DFT results

alpha-NiS in P63/mmc, +1% biaxial strain in the (0001) plane by PBEsol → ε_zz (z normal to the (0001) plane) -0.909 %
AgNi3Li3O8 in R-3m, under biaxial strain of +2% in the (0001) plane by PBEsol → ε_zz (z normal to the (0001) plane) -1.560 %
Ni2CoFe in R-3m, under biaxial strain of -0.5% in the (0001) plane by PBEsol → ε_zz (z normal to the (0001) plane) 0.251 %
Hf2CN in R-3m, under biaxial strain of -2% in the (0001) plane by PBEsol → ε_zz (z normal to the (0001) plane) 1.254 %